Computed values

- α-cristobalite SiO2(101) with 4.9 single silanols per nm², gain peak (mostly the rock of CH3 bonded to C) in the infrared difference spectrum (after less before, reacting groups only, field normal to the surface, 20 cm-1 line width) of the step O-HfCl3* + tBuOH → O-HfCl2(OtBu)* + HCl (earlier: HfCl4 binds at O-H and loses Cl as HCl), 1.6 nm² cell: r²SCAN+rVV10 (remark: such values missed their lab check in r2SCAN+rVV10; the product may have lower forms) harmonic wavenumber 1187 cm-1